{"compound": "Ba9Nb2N12", "space_group": "P-1, triclinic", "method": "r2SCAN meta-GGA", "mean electron mass [electron masses]": 5.20}
{"compound": "CuHo2B4O10", "space_group": "P21/c, monoclinic", "method": "HSE06 hybrid DFT", "remark": "4f levels left out", "calculated band gap [eV]": 3.83}
{"compound": "Sr3S2I2", "space_group": "C2/m", "method": "r2SCAN+rVV10", "energy above hull [meV/atom]": 64, "cohesive energy [eV/atom]": 4.32, "density [g/cm³]": 3.89, "formation energy with spin-orbit coupling [eV/atom]": -2.183}
{"compound": "AlNbTa6", "space_group": "Cmmm, orthorhombic", "method": "r2SCAN meta-GGA", "resistivity times mean free path along worst axis [×10⁻¹⁶ Ω m²]": 17.4}
{"compound": "Y2AsP", "space_group": "R-3m, rhombohedral", "method": "r2SCAN meta-GGA", "bulk modulus [GPa]": 86}
{"compound": "V2AsN", "space_group": "P63/mmc, hexagonal", "method": "r2SCAN meta-GGA", "states at the Fermi level [per eV per atom]": 0.87}
{"compound": "Na2CrSiO4(CO3)", "space_group": "P21/m", "method": "HSE06 hybrid DFT", "calculated band gap [eV]": 2.40}
{"compound": "HgSrCs2F6", "space_group": "Fm-3m, cubic", "method": "HSE06 hybrid DFT", "calculated least direct gap [eV]": 5.76, "calculated band gap with spin-orbit coupling [eV]": 5.19, "calculated least direct gap with spin-orbit coupling [eV]": 5.63}
{"compound": "C14H10N8S2", "space_group": "P-1", "method": "r2SCAN+rVV10", "hole mass (at 7° from a) [m_e]": 3.3, "hole mass (at 11° from the normal to the ac plane) [m_e]": 8.1}
{"compound": "AlCsS3", "space_group": "Cc, monoclinic", "method": "r2SCAN+rVV10", "calculated band gap [eV]": 2.80}
{"compound": "IrThSb", "space_group": "F-43m, cubic", "method": "r2SCAN+rVV10", "energy above hull [meV/atom]": 0.0, "cohesive energy [eV/atom]": 6.60, "density [g/cm³]": 11.99, "formation energy with spin-orbit coupling [eV/atom]": -1.021}
{"compound": "Sn3NiZr5", "space_group": "P63/mcm, hexagonal", "method": "r2SCAN meta-GGA", "resistivity times mean free path along worst axis [×10⁻¹⁶ Ω m²]": 31.5}
{"compound": "Mn3MoSc2", "space_group": "C2/m, monoclinic", "method": "r2SCAN meta-GGA", "log moment slope with log volume": 1.50, "hydrostatic bulk modulus [GPa]": 75.7}
{"compound": "Bi4Mg5Sr", "space_group": "P-3m1, trigonal", "method": "r2SCAN+rVV10", "calculated least direct gap [eV]": 0.71, "calculated band gap with spin-orbit coupling [eV]": 0.00}
{"compound": "MnCo3Li3O8", "space_group": "C2/m, monoclinic", "method": "r2SCAN+U", "distance to the next valence band of its spin [eV]": 0.00}
{"compound": "Cs2ReBr5F", "space_group": "I4mm", "method": "r2SCAN+rVV10", "volume [Å³ per atom]": 32.5}
{"compound": "C10H10CuN2O4", "space_group": "P-1, triclinic", "method": "r2SCAN+rVV10", "mean Bader basin volume (N) [Å³]": 17.3, "mean Bader basin volume (H) [Å³]": 6.6, "mean Bader basin volume (Cu) [Å³]": 9.2, "mean Bader basin volume (C) [Å³]": 9.3, "mean Bader basin volume (O) [Å³]": 15.8}
{"compound": "OsCoTlO6", "space_group": "P312, trigonal", "method": "r2SCAN+U", "magnetisation [T]": 0.11, "spin polarisation at Fermi level [%]": 54}
{"compound": "Al2Rh4MgSc", "space_group": "P4/mmm, tetragonal", "method": "r2SCAN meta-GGA", "colour CIELAB (L*)": 79, "colour CIELAB (a*)": -4, "colour CIELAB (b*)": 15, "colour CIELAB (C*)": 16}
{"compound": "GaZnFeMn", "space_group": "I-4m2, tetragonal", "method": "r2SCAN meta-GGA", "colour CIELAB (L*)": 77, "colour CIELAB (a*)": 0.00, "colour CIELAB (b*)": 1, "colour CIELAB (C*)": 1}
{"compound": "L12 Ni3Cr", "method": "r2SCAN meta-GGA", "magnetisation [T]": 0.59, "spin polarisation at Fermi level [%]": 90}
{"compound": "AlZn2Mg5", "space_group": "P63/mmc, hexagonal", "method": "r2SCAN meta-GGA", "electrons per atom (filled shells, Zn 3d)": 10, "band centre from the Fermi level (filled shells, Zn 3d) [eV]": -7.61, "electrons per atom (filled shells, Al 3p)": 3.9, "band centre from the Fermi level (filled shells, Al 3p) [eV]": -2.85}
{"compound": "Ba4Nb25O40", "space_group": "P2/m", "method": "r2SCAN meta-GGA", "states at the Fermi level [per eV per atom]": 0.17}
{"compound": "Bi2Ga2In3", "space_group": "C2/m, monoclinic", "method": "r2SCAN+rVV10", "states at the Fermi level [per eV per atom]": 0.41}